Computed values

Crystal & Method & Remark & Effective work function [eV] \\
\hline
a-HfSiO₄ with a Sc metal gate & r²SCAN & a learned potential made the glass; this method failed a lab check: effective work function on HfO₂ & 3.59 \\
a-ZrO₂ with a Co₃Zr metal gate & r²SCAN & a learned potential made the glass; this method failed a lab check: effective work function on HfO₂ & 4.01 \\
Pb3W on amorphous HfSiO4 & r²SCAN & a learned potential made the glass; this method failed a lab check: effective work function on HfO₂ & 4.21 \\
a-ZrO₂ with a W₃Al metal gate & r²SCAN & a learned potential made the glass; this method failed a lab check: effective work function on HfO₂ & 3.97 \\
a-ZrO₂ with a HfSr metal gate & r²SCAN & a learned potential made the glass; this method failed a lab check: effective work function on HfO₂ & 3.56 \\
a-Al₂O₃ with a Ta₃Zn metal gate & r²SCAN & a learned potential made the glass; this method failed a lab check: effective work function on HfO₂ & 3.92 \\
a-HfO₂ with a Ga₃Ru metal gate & r²SCAN & a learned potential made the glass; this method failed a lab check: effective work function on HfO₂ & 3.94 \\
HfSi3 on amorphous Al2O3 & r²SCAN & a learned potential made the glass; this method failed a lab check: effective work function on HfO₂ & 4.02 \\
a-Al₂O₃ with an In₃Ca metal gate & r²SCAN & a learned potential made the glass; this method failed a lab check: effective work function on HfO₂ & 3.45 \\
a-Al₂O₃ with a Zr₃Ba metal gate & r²SCAN & a learned potential made the glass; this method failed a lab check: effective work function on HfO₂ & 3.30 \\
IrSi on amorphous HfO2 & r²SCAN & a learned potential made the glass; this method failed a lab check: effective work function on HfO₂ & 4.06 \\
MgTa on amorphous Al2O3 & r²SCAN & a learned potential made the glass; this method failed a lab check: effective work function on HfO₂ & 3.48 \\
a-HfO₂ with a TaSi₃ metal gate & r²SCAN & a learned potential made the glass; this method failed a lab check: effective work function on HfO₂ & 3.98 \\
a-Al₂O₃ with a NbV metal gate & r²SCAN & a learned potential made the glass; this method failed a lab check: effective work function on HfO₂ & 3.72 \\
InRu on amorphous HfO2 & r²SCAN & a learned potential made the glass; this method failed a lab check: effective work function on HfO₂ & 3.95 \\
Ga3W on amorphous Al2O3 & r²SCAN & a learned potential made the glass; this method failed a lab check: effective work function on HfO₂ & 4.03 \\
a-Al₂O₃ with a PdZr metal gate & r²SCAN & a learned potential made the glass; this method failed a lab check: effective work function on HfO₂ & 3.95 \\
a-HfO₂ with a Ca₃Ni metal gate & r²SCAN & a learned potential made the glass; this method failed a lab check: effective work function on HfO₂ & 3.26 \\
AlAu on amorphous ZrO2 & r²SCAN & a learned potential made the glass; this method failed a lab check: effective work function on HfO₂ & 3.89 \\
a-HfSiO₄ with an AuPt metal gate & r²SCAN & a learned potential made the glass; this method failed a lab check: effective work function on HfO₂ & 5.34 \\
a-Al₂O₃ with a BiGa metal gate & r²SCAN & a learned potential made the glass; this method failed a lab check: effective work function on HfO₂ & 4.16 \\
a-Al₂O₃ with a Pd metal gate & r²SCAN & a learned potential made the glass; this method failed a lab check: effective work function on HfO₂ & 5.03 \\
a-ZrO₂ with a CaTi metal gate & r²SCAN & a learned potential made the glass; this method failed a lab check: effective work function on HfO₂ & 3.56 \\